GGA-PBEsol gives ISbSr2 in R-3m, no. 166 a cell volume per atom of 38.3 Å^3/atom.

r²SCAN gives Cd3Sn2Te5 in R-3m, no. 166 (on the lattice of Sn2Ge3Te5) an electronic density of states near the Fermi level (within about 0.2 eV) of 0.187 states/eV per atom.

r²SCAN gives Co3Fe3Pt2 in R-3m, no. 166 a crystallographic density Dx of 11.94 g/cc, a nearest-neighbor distance averaged over all atoms of 2.531 Å, a length of lattice vector a of 4.162 Å, a unit-cell parameter c of 20.43 Å and a mean Fe-site bond distance (CN = 8) of 2.550 Å.

HSE gives CdNiPt4 in P4/mmm, no. 123 (remark: doubtful) a spin polarisation near the Fermi level of -18.33 %.